ZrGeTe (P4/nmm), r2SCAN structure; r²SCAN + SOC + Boltzmann transport with a constant mean free path (remark: not checked against measurements); relative resistivity change in a transverse magnetic field (orbital effect, averaged over three axes, B times mean free path of 100 T nm) 3.7 %; relative resistivity change in a transverse magnetic field (orbital effect, averaged over three axes, B times mean free path of 1000 T nm) 120 %; longitudinal orbital MR (three-axis average, field × mean free path = 100 T nm) 2.7 %; longitudinal orbital MR (three-axis average, field × mean free path = 1000 T nm) 54 %
H at an interstitial site in amorphous InGaZnO₄ formed by cooling at 270 K/ps, mean over samples, Fermi level at the conduction band minimum, against ½H₂; DFT (r2SCAN) (remark: a learned potential made the glass; not checked against measurements); E_f at the most stable site (q = +1) -1.29 eV; formation energy E_f at the most favorable site for charge -1, with the -1 state restricted to the hydride 0.70 eV
pristine W(110), reaction Ru(tmm)(CO)3 → C7H5O3Ru* + H* (by C-H scission; Ru(tmm)(CO)3 = tricarbonyl(trimethylenemethane)ruthenium) at a full inhibitor layer of butanethiol (bound by BuSH → C4H9* + S* + ½ H2; 2.7 per nm²), cell footprint 1.48 nm²; rev-vdW-DF2//r²SCAN+rVV10 (remark: not checked against measurements; the inhibitors move aside, over an unknown barrier); final-state energy with products adsorbed, relative to reactants at infinite separation -0.11 eV
gaseous SiH3(dmp), name: (3-dimethylaminopropyl)silane; r²SCAN-D4//ωB97X-D3(BJ) (remark: not checked against measurements); vertical IE 8.02 eV; adiabatic IE with rearrangement upon ionization 7.49 eV
a-Al₂O₃ (7.2 OH/nm²) after the reaction O-H* + Mo(NMe2)4 → O-Mo(NMe2)3* + HNMe2, reaction Mo(NMe2)3* + H2 → MoH(NMe2)2* + HNMe2, 1.11 nm² periodic slab, gas held at 10 Pa; transition-state theory on optB88-vdW//r²SCAN+rVV10 (remark: not checked against measurements; a spin crossing wasn't calculated; a structure isn't fully relaxed; its electronic state is in doubt; one patch of a glass that a learned potential made; the path was followed in a higher electronic state; the precursor's own reaction is doubtful; the slab has a lower form); log10 of the site-normalized net reaction rate in s⁻¹ at 150 °C, with competing channels neglected -6.9; log10 of the site-normalized net reaction rate in s⁻¹ at 250 °C, with competing channels neglected -4.1; log10 of the site-normalized net reaction rate in s⁻¹ at 350 °C, with competing channels neglected -2.7; log10 of the site-normalized net reaction rate in s⁻¹ at 450 °C, with competing channels neglected -1.9
Zr solute at the Σ13 (320)/[001] symmetrical tilt grain boundary of fcc Cu, A = 0.69 nm² per solute; DFT (r2SCAN) (remark: not checked against measurements); solute segregation energy at the fracture surface, lowest-energy site of both surfaces, relative to a substitutional site in bulk Cu (negative means attraction to the surface) -0.47 eV
c-Si, In on a lattice site paired with C in an interstitial position, charge -1, Cs symmetry, local vibrational mode: the 2nd highest of 3; DFT (r2SCAN); ω_harm 814 cm⁻¹; harmonic vibrational frequency (64-site supercell, single k-point) 825 cm⁻¹; harmonic wavenumber ν̃ with the defect's carbon-12 atom replaced by carbon-13 792 cm⁻¹; harmonic LVM frequency ω with one ³⁰Si instead of ²⁸Si at a distance of 1.76 Å from the defect C atom 809 cm⁻¹
gas-phase ion-pair formation e⁻ + Rh(Me-amd)(CO)2 → Rh(Me-amd)(CO)⁻ + CO⁺ + e⁻, Me-amd: N,N'-dimethylacetamidinato; B2GP-PLYP-D3(BJ)//ωB97X-D3(BJ) (remark: not checked against measurements); 0 K thermochemical limit for the reaction 15.12 eV
substitution of NCS⁻ for H₂O in aqueous [Al(H₂O)₆]³⁺ to form [Al(NCS)(H₂O)₅]²⁺, ligand, in any protonation state: thiocyanate; ωB97M-V/SMD//B3LYP-D4 with 12 explicit outer waters plus a DLPNO-CCSD(T) correction found without them (remark: the same calculation in ωB97M-V/SMD missed its lab check; the method's mean absolute error on like measurements is 2.3 log units); base-10 logarithm of the binding constant K at 25 °C -0.3
methylated amorphous SiO2 (a model of SiOCH), with 2.8 Si-CH3 and 1.4 OH per nm², reaction [C4H11O3Si]* + Ru(tmm)(CO)3 → [C4H11O3Si]Ru(tmm)(CO)2* + CO (Ru(tmm)(CO)3 = tricarbonyl(trimethylenemethane)ruthenium) at a full inhibitor layer of butyltrihydroxysilane (bound by Si(nBu)(OH)3 → SiC4H11O3* + H*; 2.8 per nm²), less one molecule per cell,, 1.45 nm² cell, gas at 10 Pa; transition-state theory on ωB97M-V//r²SCAN+rVV10 (remark: not checked against measurements; an unconfirmed saddle; one patch of a glass that a learned potential made; the slab may have a lower form; with estimated vibrations); Arrhenius activation energy Ea with the adsorbed state as initial state, T = 250 °C 1.92 eV; log10 of the forward rate constant from the adsorbed state (s⁻¹) at 250 °C -5.4; common logarithm of the rate coefficient for the reverse process (per second) at 250 °C 6.9; log10 of the fraction of impinging molecules that react at 250 °C -15.9
Ge (Fd3̄m, cubic), decohesion at a (111) layer of interstitial hydrogen atoms, hydrogen sheet concentration 3.58/nm², equivalent to 1 in every 2 primitive planar cells, neutral supercell, split at an interlayer distance of 2.46 Å; r²SCAN+rVV10 on r²SCAN geometries (remark: not checked against measurements; may be of another magnetic state; less certain, as the guest may lift the face's reconstruction); change in relaxed work of separation per H atom (bulk-to-surface segregation energy, negative if embrittling) -2.30 eV; relative change in relaxed W_sep vs. the pure crystal -50.7 %; relaxed work of separation W_sep (both surfaces combined) 1.278 J/m²
O vacancy with 2 N in place of 2 O beside it near the interface of amorphous Al₂O₃ on amorphous InGaZnO₄, 1.2 angstroms inside the Al₂O₃ (amorphous) from interface 1; hybrid DFT (HSE06) (remark: one site in one model; the defect moves or rebonds away from this site; this method missed its lab check); A_iso(14N) of the atom with the highest spin population, q = +3 35.6 MHz
single W adatom on Ru(0001) with Sn in a quarter of its top layer; RPBE (remark: the same calculation in r2SCAN+rVV10 missed its lab check on metal adatoms; the added element's arrangement is assumed); adsorption energy referenced to the isolated gas-phase atom (negative if bound) -5.761 eV
gas-phase dissociative attachment (e + Ga(SiH₃)₂ → SiH₃ + Ga(SiH₃)⁻); B2GP-PLYP-D3(BJ)//ωB97X-D3(BJ) (remark: not checked against measurements); 0 K thermochemical limit for the reaction 0.91 eV
the reaction Si3H8* + Cl* → SiH3SiH2SiH2* + HCl* on Si-terminated C49-TiSi2(021) (axes a < c < b); harmonic transition-state theory on r²SCAN+rVV10//rev-vdW-DF2 (remark: the same calculation in rev-vdW-DF2 missed its lab check on barriers); log10 of the backward rate constant in site⁻¹ s⁻¹ at 300 °C and unit coverages 1.9
Cu₂O(100) with a bridging OH density of 5.6 nm⁻², as a model of the native oxide on Cu, reaction Ru(EtCp)2 → C14H17Ru* + H* (by C-H scission, and then H2O leaves to the gas, taking the surface's OH with it; Ru(EtCp)2 = bis(ethylcyclopentadienyl)ruthenium), 1.43 nm² periodic slab, gas held at 10 Pa; transition-state theory on rev-vdW-DF2//r²SCAN+rVV10 (remark: this method missed its lab check on sticking probabilities); Arrhenius activation energy Ea with the adsorbed state as initial state, T = 250 °C 1.44 eV; log10 of the forward rate constant from the adsorbed state (s⁻¹) at 250 °C -0.4; common logarithm of the rate coefficient for the reverse process (per second) at 250 °C 0.8; log10 of the fraction of impinging molecules that react at 250 °C -10.7